{"formula": "Mn2AlGe", "sg": "I4mm", "case": "uniaxial ε_[110] = +2%, ε⊥ = 0", "xc": "GGA-PBEsol", "remark": "doubtful: the average over energy may be far from the value at the Fermi level itself, and can even change the other way", "density of states within about 0.2 eV of the Fermi energy [states/eV per atom]": 0.652}